{"compound": "bare Si(100), with buckled dimers (p(2×2))", "system": "Si atom (bonded to 2 H and 2 N, and to Si of the surface) of intact adsorbed SiH2(NEt2)2, coverage 0.42 per nm²", "method": "HSE06 ΔSCF on r²SCAN+rVV10 geometries", "remark": "not checked against measurements; partly dissociated, with a bond stretched by over 18%; at best metastable, as a reacted form is lower", "ΔE_B Si 2p3/2 relative to SiH2(NEt2)2 in the gas phase, Si with 2 H and 2 N neighbours [eV]": -0.67}
{"compound": "Ge(100)-p(2×2) (clean, buckled dimers)", "system": "Si atom (in C4H13N2Si; bonded to H and 2 N, and to Ge of the surface) of the adsorbed product of the step SiH(NMe2)3 → SiH(NMe2)2* + NMe2*, coverage 0.78 × 10¹⁴ cm⁻²", "method": "PBEsol ΔSCF on r²SCAN+rVV10 geometries", "remark": "not checked against measurements; the product may have lower forms", "Si 2p3/2 XPS binding-energy shift relative to Si bonded to H and 3 N in SiH(NMe2)3 vapour [eV]": -0.37}
{"compound": "dried amorphous SiO2, with strained, exposed Si and 1.4 free OH per nm²", "system": "Si atom (bonded to 2 H and 2 N) of intact adsorbed SiH2(NEt2)2, coverage 0.69 per nm²", "method": "HSE06 ΔSCF on r²SCAN+rVV10 geometries", "remark": "not checked against measurements; one small patch, and a learned potential made the glass; the surface is metastable, as it has a lower form; at best metastable, as a reacted form is lower", "ΔE_B Si 2p3/2 relative to SiH2(NEt2)2 in the gas phase, Si with 2 H and 2 N neighbours [eV]": 1.40}
{"compound": "clean β-Si₃N₄(0001) slab", "system": "Si atom (bonded to H and 3 N, and to N of the surface) of intact adsorbed SiH(NMe2)3, coverage 0.67 × 10¹⁴ cm⁻²", "method": "PBEsol ΔSCF on r²SCAN+rVV10 geometries", "remark": "not checked against measurements; the surface is metastable, as it has a lower form; at best metastable, as a reacted form is lower", "Si 2p3/2 XPS binding-energy shift relative to Si bonded to H and 3 N in SiH(NMe2)3 vapour [eV]": 1.85}